Calculated properties

Compound & Symmetry & Theory & Result \\
\hline
CaZnGa6 & P4/mmm & PET-OMat-S (machine-learned potential) & elastic constant C11 45.71 GPa; elastic constant C12 46.81 GPa; elastic constant C13 36.02 GPa; elastic constant C33 67.14 GPa; elastic constant C44 8.36 GPa \\
WNi3In2 & P4/mmm & LDA & volume 13.8 Å³/atom \\
Te$_4$W$_3$ & #176 & r2SCAN & density of states within about 0.4 eV of the Fermi level 0.560 states/eV per atom \\
AlGa$_4$N$_5$ & #87 & PBEsol & static permittivity 43.1 \\